DFT results

compound	case	method	remark	result
parallel bilayer of WSe2 with its upper layer shifted 5/12 of the cell's long diagonal from AbA AbA stacking	under a vertical pressure of 0.5 GPa, sites lettered from the bottom, anions in capitals, AbA BcB is at 1/3	r2SCAN+rVV10	not checked against measurements	enthalpy relative to AbA BcB stacking 9.90 meV per unit cell; perpendicular distance between facing atomic planes of neighbouring layers 3.268 angstrom; electrostatic potential step Δφ across the slab (vacuum above minus below) -35.7 mV
parallel bilayer of H-MoTe2 midway between AbA BcB and AbA CaC stacking	layers pressed together at 0.5 GPa, registry given from bottom to top, anions as capital letters	HSE06-D3(BJ) on r2SCAN+rVV10 geometries	not checked against measurements; sensitive to the layer spacing, which this method didn't relax	enthalpy relative to AbA BcB stacking 47.56 meV per unit cell
0°-aligned WS₂ homobilayer with a lateral offset midway between those of AbA BcB and AbA CaC stacking	layers pressed together at 0.5 GPa, registry given from bottom to top, anions as capital letters	r2SCAN+rVV10	not checked against measurements	enthalpy relative to AbA BcB stacking 16.58 meV per unit cell; perpendicular distance between facing atomic planes of neighbouring layers 3.174 angstrom
parallel bilayer of MoSe2 with its upper layer shifted 5/12 of the cell's long diagonal from AbA AbA stacking	under a vertical pressure of 4 GPa, sites lettered from the bottom, anions in capitals, AbA BcB is at 1/3	r2SCAN+rVV10	not checked against measurements	enthalpy relative to AbA BcB stacking 21.69 meV per unit cell; perpendicular distance between facing atomic planes of neighbouring layers 2.948 angstrom; electrostatic potential step Δφ across the slab (vacuum above minus below) -62.3 mV
0°-aligned MoS₂ homobilayer with a lateral offset midway between those of AbA BcB and AbA CaC stacking	layers pressed together at 8 GPa, registry given from bottom to top, anions as capital letters	r2SCAN+rVV10	not checked against measurements	enthalpy relative to AbA BcB stacking 55.60 meV per unit cell; perpendicular distance between facing atomic planes of neighbouring layers 2.686 angstrom